Calculated properties

Chevrel phase CaMo6S8 by r2SCAN meta-GGA → D(E_F) 0.68 per eV per atom
Zr2TiC2 in C2/m by r2SCAN meta-GGA → maximum ρλ over the transport axes 38.9 ×10⁻¹⁶ Ω m²
Co2HfAl in Fm-3m by r2SCAN meta-GGA → shortest Co–Al bond length 2.61 Å, shortest Co–Hf bond length 2.61 Å
Pt1 Rh1 in C2/m, no. 12 by r2SCAN meta-GGA → plasma frequency ω_p 7.59 eV, r.m.s. Fermi speed 4.39 ×10⁵ m/s, figure of merit ρ_0λ 4.10 ×10⁻¹⁶ Ω m², minimum plasma energy ħω_p 6.69 eV, maximum plasma frequency 8.08 eV, resistivity–mean free path product along the best axis 3.74 ×10⁻¹⁶ Ω m²
Ta4CoB in P4/mcc by r2SCAN meta-GGA → electron occupation of the 5d subshell per tantalum atom 4.0, occupied Ta 5d band center relative to the Fermi level -2.37 eV, electron occupation of the 3d subshell per cobalt atom 7.8, occupied Co 3d band center relative to the Fermi level -2.09 eV, electron occupation of the 2p subshell per boron atom 2.6, occupied B 2p band center relative to the Fermi level -3.30 eV
Ba4 N1 Pd1 in C2/m, no. 12 by r2SCAN+rVV10 → average volume of barium atoms by Bader partitioning 44.3 Å^3, average volume of palladium atoms by Bader partitioning 41.1 Å^3, average volume of nitrogen atoms by Bader partitioning 21.1 Å^3
Ga1 In3 Ti4 in P4/mmm, no. 123 by r2SCAN meta-GGA → logarithmic volume derivative of the magnetic moment 2.74, bulk modulus B 103 GPa
Au6Zn6Ga in P6/mmm by r2SCAN meta-GGA → V_zz at the Zn nucleus 2.33 ×10²¹ V/m², η of the EFG at Zn 0.54, unsigned quadrupole coupling constant (QCC) of Zn 6.87 MHz, highest nuclear quadrupole resonance frequency of zinc 1.96 MHz, V_zz at the Ga nucleus 1.64 ×10²¹ V/m², η of the EFG at Ga 0.00